{"compound": "α-cristobalite SiO2(101) with 4.9 single silanols per nm²", "system": "band of the umbrella of SiH3 bonded to O (mixed with the Si-O stretch of O bonded to Hf and Si; one mode per cell) at the reacting site after the step Hf-O-H* + SiH3(NiPr2) → Hf-O-SiH3* + HNiPr2 (earlier: HfCl4 binds at O-H and loses Cl as HCl, then H2O replaces the grafted group's Cl with OH, releasing HCl (three times)), 1.6 nm² cell", "method": "rev-vdW-DF2", "remark": "such values missed their lab check in r2SCAN+rVV10; the product may have lower forms", "harmonic wavenumber [1/cm]": 941}